r2SCAN gives GaRu3C in Pm-3m a calculated band gap of 0.00 eV.
HSE06@PBE predicts that In4Ga4SSe7 in P3m1 (at 2 GPa) has a calculated band gap of 1.17 eV.
PBEsol predicts that cubic BaSnO₃ in No. 221 (remark: doubtful) has a calculated band gap of 0.85 eV. In the lab, it shows a band gap of 3.0 eV (perovskite, approximate).
HSE06@PBE gives MgCd₂SeTe₂ in No. 156 (-2.4% [11̄00] uniaxial strain) a calculated band gap of 1.52 eV.